Calculated properties

wurtzite AlN (P6₃mc, #186), Ca_Al-C_N associate, charge +1, spin 1/2, about Cs symmetry, nucleus: Al with 4 N at 1.86 to 1.94 Å, 1.94 Å from the atom with the most spin by PBEsol on HSE06 geometries (remark: this charge is never the stable one) => quadrupole coupling eQVzz/h of ²⁷Al 7.79 MHz, net spin on the atom (in its Voronoi cell) 0.001 electrons